Computed values

SrAgBi (P63mc), (11-20) surface, 7.3 Å film; DFT (PBEsol) (remark: doubtful: the gap is so narrow that the bands may be crossed or inverted); calculated lowest direct bandgap: 0.143 eV